formula	symmetry	case	functional	remark	result
Ga4 Ni3 Sr3	R3m	-	vdW-DF-cx	doubtful: the average over energy may be far from the value at the Fermi level itself, and can even change the other way	density of states within about 0.4 eV of the Fermi energy 0.522 states/eV per atom
BaPbO3	Imma	N substituting for O (5-fold site), 1 in 18	DFT-PBEsol	-	total spin moment per cell 1 Bohr magnetons; maximum local spin moment 0.804 Bohr magnetons
Li3 O4 Ta1	P2/c	Pt at the Li position (Pt$_{Li}$) (site 3 of 3), substitution level 1/12	DD-RSH-CAM	-	calculated ε(lowest unoccupied) − ε(highest occupied) 4.055 eV; total spin moment per cell 1 Bohr magnetons; maximum local spin moment 0.710 Bohr magnetons
PdAgF4	P21/c	(001) surface, 5.6 Å film	WC	doubtful: it includes the strain energy of another functional's geometry	E$_{surf}$ 0.43 J/m^2
Fe2 Mn1 Ni4 Pt4	Immm	-	DFT (r2SCAN)	-	avg. distance from Mn to its 12 NNs 2.725 Å
MgCdZnSeS2	C2	-	DFT-PBEsol	-	bulk modulus K 62 GPa
Br1 H1 I1 Y1	P-3m1	free-standing 2D crystal, 3-layer slab	HISS+SOC	-	effective mass of electrons 1.13 m₀
K3 N1	P6$_{3}$/mcm	P at the N position (P$_{N}$), 16.7% P-doped	MS-PBEl	-	density of states within about 0.4 eV of the Fermi energy 0.775 states/eV per atom
SiO2	C2/m	C substituting for O (site 8 of 8), 1 in 24	r²SCAN+D3(BJ)	-	total spin moment per cell 2 Bohr magnetons; maximum local spin moment 1.029 Bohr magnetons
Ti8Mn2Co5Rh	I4/mmm	-	PET-OMat-S (machine-learned potential)	-	bulk modulus K 165 GPa
N2 O1 Ta1 Y1	Pmc2$_{1}$	neutral Y monovacancy (V$_{Y}$), supercell size: 40 atoms	DD-RSH-CAM	-	calculated ε(lowest unoccupied) − ε(highest occupied) 2.213 eV; total spin moment per cell 1 Bohr magnetons; maximum local spin moment 0.669 Bohr magnetons
Mg1 Zr1(1 1 0) slab	P4/nmm	10.8 Å thick layer	DFT (r2SCAN)	-	E$_{surf}$ 1.40 J/m^2
Au1 Pd4 Zn5	P4/mmm	-	r²SCAN+rVV10+SOC	-	density of states within about 0.2 eV of the Fermi energy 0.258 states/eV per atom
Ag2CdGeSeTe3	Cm	(010) surface, 8.8 Å film	PBEsol+D3	-	VBM depth below vacuum 5.03 eV
Cs1 Cu5 Se3(1 0 0) slab	Pmma	9.9 Å thick layer	DFT (r2SCAN)	-	E$_{surf}$ 0.44 J/m^2
In5Sn3	P4/mmm	neutral In vacancy (site 1 of 3), 32-atom cell	DFT-PBEsol	doubtful	density of states within about 0.4 eV of the Fermi energy 0.470 states/eV per atom